DFT results

According to CCSD(T)//PBE0-D3(BJ), the gas-phase reaction Zn(SiH3)2 → Zn(SiH3) + SiH3 has a bond-breaking enthalpy at 298 K of 283.3 kJ/mol.
At the r²SCAN-D4//PBE0-D3(BJ) level, the gas-phase reaction Cu(EtCp) → Cu + EtCp (remark: not checked against measurements) shows a bond-breaking enthalpy at 298 K of 205.3 kJ/mol.
At the CCSD(T)//PBE0-D3(BJ) level, the gas-phase reaction TaCl(NMe2)4 → TaCl(NMe2)3 + NMe2 (remark: not checked against measurements) shows a bond-breaking enthalpy at 298 K of 307.0 kJ/mol.
According to PBE0-D3(BJ), the gas-phase reaction YCl2(OiPr) → YCl2 + OiPr (remark: not checked against measurements) has a bond-breaking enthalpy at 298 K of 478.2 kJ/mol and a ΔrS(298 K, 1 bar) of 158 J/(mol K).
At the PBE0-D3(BJ) level, the gas-phase reaction GeH3(NEt2) → GeH2(NEt2) + H shows a bond-breaking enthalpy at 298 K of 314.5 kJ/mol and a ΔrS(298 K, 1 bar) of 117 J/(mol K).
According to ωB97M-V//PBE0-D3(BJ), the gas-phase reaction Fe(CO)4(NCMe) → Fe(CO)4 + MeCN (NCMe: acetonitrile) (remark: this method missed its lab check; unsure, as CCSD(T) disagrees; a ground state's spin is unsure) has a bond-breaking enthalpy at 298 K of 83.3 kJ/mol, a ΔG (298 K, 1 bar) of 32 kJ/mol, a ΔG (500 K, 1 bar) of -5 kJ/mol and a ΔG (700 K, 1 bar) of -42 kJ/mol.
According to r²SCAN-D4//PBE0-D3(BJ), the gas-phase reaction AlF(OH)2 → Al(OH)2 + F (remark: not checked against measurements) has a bond-breaking enthalpy at 298 K of 638.6 kJ/mol.
According to CCSD(T)//PBE0-D3(BJ), the gas-phase reaction As(OH)2 → As(OH) + OH (remark: not checked against measurements) has a bond-breaking enthalpy at 298 K of 339.7 kJ/mol.
According to r²SCAN-D4//PBE0-D3(BJ), the gas-phase reaction Hf(SiH3)(OMe)3 → Hf(SiH3)(OMe)2 + OMe (remark: not checked against measurements) has a bond-breaking enthalpy at 298 K of 497.8 kJ/mol.
At the r²SCAN-D4//PBE0-D3(BJ) level, the gas-phase reaction P(NHMe)3 → P(NHMe)2 + NHMe (remark: not checked against measurements) shows a bond-breaking enthalpy at 298 K of 291.8 kJ/mol.
At the ωB97M(2)//PBE0-D3(BJ) level, the gas-phase reaction Zr(NMe2)4(NH2Me) → Zr(NMe2)4 + MeNH2 (remark: not checked against measurements) shows a bond-breaking enthalpy at 298 K of 54.6 kJ/mol.
At the ωB97M-V//PBE0-D3(BJ) level, the gas-phase reaction IrBr → Ir + Br (remark: not checked against measurements; spin-orbit coupling is treated only roughly) shows a bond-breaking enthalpy at 298 K of 287.1 kJ/mol, a ΔG (298 K, 1 bar) of 257 kJ/mol, a ΔG (500 K, 1 bar) of 236 kJ/mol and a ΔG (700 K, 1 bar) of 215 kJ/mol.
At the ωB97M(2)//PBE0-D3(BJ) level, the gas-phase reaction PCl2(OMe) → PCl2 + OMe (remark: not checked against measurements) shows a bond-breaking enthalpy at 298 K of 370.0 kJ/mol.
At the CCSD(T)//PBE0-D3(BJ) level, the gas-phase reaction WF5(NH2) → WF5 + NH2 (remark: not checked against measurements) shows a bond-breaking enthalpy at 298 K of 333.9 kJ/mol.
According to r²SCAN-D4//PBE0-D3(BJ), the gas-phase reaction GaHBr2 → GaBr2 + H (remark: not checked against measurements) has a bond-breaking enthalpy at 298 K of 303.8 kJ/mol.
According to r²SCAN-D4//PBE0-D3(BJ), the gas-phase reaction NiCp2 → NiCp + Cp (remark: not checked against measurements) has a bond-breaking enthalpy at 298 K of 372.4 kJ/mol.